r2SCAN meta-GGA predicts that Ga2Al3NAs4 (R3m) has a volume per atom of 20.1 Å³ per atom.

DFT (PBEsol) gives InGa3PSb3 (Amm2) (+1.5% biaxial strain in the (100) plane) a volume per atom of 28.3 Å³ per atom.

DFT (PBEsol) predicts that LaTaN2O (Fmmm) (-1.5% uniaxial strain parallel to [100]) has a volume per atom of 12.8 Å³ per atom.

DFT-LDA gives Ta3CrAl2C2 (P3m1) (biaxially strained by +2% in the (0001) plane) a volume per atom of 13.5 Å³ per atom.